Computed values

Q: What does r2SCAN+U give for RbCoF$_{4}$ (C2/c)?
A: The volume is 15 A^3/atom.

Q: What does r2SCAN+rVV10 give for KInI$_{2}$ (R-3m)?
A: The volume is 42 A^3/atom.

Task: estimate the DFT (r2SCAN) result for CaRhSn$_{2}$ (Cmcm).
Answer: volume 22 A^3/atom

Q: What does DFT (PBE) give for LaPdHg$_{2}$ (Cmcm)?
A: The volume is 24 A^3/atom.